With r²SCAN+U, we obtain for MnPO4 (C2/c) a saturation magnetisation μ_0M_s of 0.70 T.
Calculations on SrEuCd2Sn2 (P3m1) with r2SCAN meta-GGA yield a volume of 28.5 Å³ per atom.
With r2SCAN meta-GGA, we obtain for YScAgZn (F$\bar{4}$3m, No. 216) an orbital-resolved DOS at E$_{F}$ for Y 4d (eV⁻¹ per Y atom) of 1.02, an orbital-resolved DOS at E$_{F}$ for Sc 3d (eV⁻¹ per Sc atom) of 1.04, an orbital-resolved DOS at E$_{F}$ for Ag 4d (eV⁻¹ per Ag atom) of 0.089 and an orbital-resolved DOS at E$_{F}$ for Zn 3d (eV⁻¹ per Zn atom) of 0.011.
Calculations on Li$_{4}$ZrRuO$_{6}$ (C2, No. 5) with r2SCAN meta-GGA yield a volume of 9.6 Å³ per atom.
Calculations on BaMg$_{3}$In$_{2}$ (P6$_{3}$/mmc, No. 194) with r2SCAN meta-GGA yield an average QTAIM charge of Ba of 1.19 e, an average QTAIM charge of Mg of 1.22 e and an average QTAIM charge of In of -2.42 e.
With r2SCAN meta-GGA, we obtain for Pd$_{4}$PtCu$_{7}$ (P$\bar{3}$m1, No. 164) a DOS at the Fermi level of 0.42 per eV per atom.
With r2SCAN meta-GGA, we obtain for RhPt$_{2}$Cu (I4/mmm, No. 139) an absolute value of the spin moment μ$_{S}$ at the Rh site (SOC included) of 0.00 Bohr magnetons and a total spin moment (SOC included) of 0.00 μB per formula unit.
With r2SCAN meta-GGA, we obtain for LaFe6Al6 (Immm) an orbital-resolved DOS at E$_{F}$ for La 5d (eV⁻¹ per La atom) of 0.44, an orbital-resolved DOS at E$_{F}$ for La 4f (eV⁻¹ per La atom) of 0.063, an orbital-resolved DOS at E$_{F}$ for Fe 3d (eV⁻¹ per Fe atom) of 0.62 and an orbital-resolved DOS at E$_{F}$ for Al 3p (eV⁻¹ per Al atom) of 0.25.